Calculations on an O atom (bonded to 1 In, 1 Ga and 2 Zn at 1.89 to 2.16 Å) in amorphous InGaZnO4 (cooled at 3 K/ps) (defect-free, quenched sample 4) with r2SCAN meta-GGA (remark: such values missed their lab check; a learned potential made the glass) yield a ¹⁷O NMR quadrupolar coupling parameter C_Q of -2.62 MHz and an electric field gradient asymmetry parameter of 0.55.
With optB88-vdW//rev-vdW-DF2, we obtain for MoO<sub>2</sub>Br<sub>2</sub> on Si-terminated Mo<sub>3</sub>Si(110) (remark: the same calculation in rev-vdW-DF2 missed its lab check) a ΔE<sub>ads</sub> (negative for stable adsorption) of -3.34 eV and a ΔE<sub>f</sub> [Mo(s), HBr(g), H<sub>2</sub>O(g), H<sub>2</sub>(g) reference] of -4.32 eV.
Calculations on LiIrAl<sub>2</sub> intermetallic [Fm-3m] (structure optimized with r2SCAN) with r²SCAN + SOC + Boltzmann transport with a constant mean free path (remark: the same calculation in r2SCAN missed its lab check) yield an initial slope dρ_H/dB of the ordinary Hall resistivity at 295 K (negative if electron-like) of 0.459 ×10⁻¹⁰ m³/C.
Calculations on rhombohedral ScF<sub>3</sub> [R-3c] with optB88-vdW//rev-vdW-DF2 (remark: not checked against measurements; has imaginary modes) yield a harmonic-phonon reaction enthalpy for formation from solid Sc and F<sub>2</sub> gas (298 K, 1 bar) of -4.137 eV atom⁻¹.